Ta₂MnPd₉ (P4/mmm)
functional: r2SCAN
states at the Fermi level per eV per atom of its element (Ta 5d): 0.63
states at the Fermi level per eV per atom of its element (Mn 3d): 0.017
states at the Fermi level per eV per atom of its element (Pd 4d): 0.069